Computed values

According to DFT (r2SCAN), GaAl2Sb3 (I-4m2) (-1% uniaxial strain along [001]) has a reciprocal of the direction-averaged inverse hole effective mass of 0.156 m₀.
According to r²SCAN+rVV10, MoFeBa2Se6 (#87) (at 3 GPa) has a theoretical E_gap of 0.00 eV.
According to DFT-PBEsol, a 2D form of Hf2Se3S has a reciprocal of the direction-averaged inverse hole effective mass of 0.173 m₀.
At the DFT-PBE level, NiCo3Fe4 (#229) shows a net magnetic moment μ of 2.13 Bohr magnetons per atom.